DFT results

| Compound | Space group | System | Functional | Remark | Ionization energy [eV] |
|---|---|---|---|---|---|
| chalcopyrite LiAlTe2 | - | (110) facet | r²SCAN+rVV10 | - | 5.95 |
| Ba3Sr3As2N2 | P6_3/mmc, No. 194 | (11-20) facet | r²SCAN+rVV10 | - | 1.87 |
| Ga3AlN4 | Pmn21 | (010) surface | r²SCAN | - | 5.91 |
| ZrTe4 | P2_1/m, No. 11 | (101) facet | r²SCAN+rVV10 | - | 4.65 |
| CsDyCdTe3 | Cmcm, No. 63 | (010) facet | r²SCAN | 4f levels left out | 2.86 |
| Ag2CdSiTe4 | I-42m, No. 121 | (001) facet | r²SCAN+rVV10 | - | 5.14 |
| InAsTe3 | P2_1/c, No. 14 | (100) facet | r²SCAN | - | 4.92 |
| TlMoO2(PO4) | Fddd, No. 70 | (111) facet | r²SCAN | - | 7.67 |
| C-type Gd2O3 | - | (111) facet | r²SCAN | - | 5.38 |
| SrLa2O4 | Cmce | (100) surface | r²SCAN | - | 4.88 |
| BiTeBr | Pmmn, No. 59 | (021) facet | r²SCAN+rVV10 | - | 5.73 |
| TlIn2GaTe4 | I222 | (011) surface | r²SCAN | - | 4.52 |